DFT results

With optB88-vdW on rev-vdW-DF2 geometries, we obtain for an ordered monolayer of the alcohol C4H10O (R-OH → RO* + ½ H2, R = butyl) on unmodified iridium (111) (3.93 molecules per nm², 1 per cell) (remark: not checked against measurements; a thicker slab probably binds a little more strongly) a reaction energy per molecule (from the uncoated surface and the gas, negative if favourable) of -0.44 eV.